Calculations on a sheet of Al8Te4Se3S with LDA (remark: doubtful: it includes the strain energy of another functional's geometry) yield an energy of mixing from Al2TeSe and Al2TeS as such sheets of -0.649 meV/atom.